compound, space group, method, vibrational free energy F_vib at T = 50 K [meV per atom], vibrational free energy F_vib at T = 100 K [meV per atom], vibrational free energy F_vib at T = 200 K [meV per atom], vibrational free energy F_vib at T = 298 K [meV per atom], vibrational free energy F_vib at T = 600 K [meV per atom], vibrational free energy F_vib at T = 1000 K [meV per atom]
CoCrCu₂O₄, No. 164, r²SCAN+U, 73, 72, 64, 49, -31, -192
BCuSe₂, No. 33, r2SCAN, 48, 45, 31, 7, -105, -310
InIrY₄, No. 216, r2SCAN, 20, 14, -13, -51, -213, -488
PRuZr, No. 62, r2SCAN, 40, 38, 24, 1, -113, -323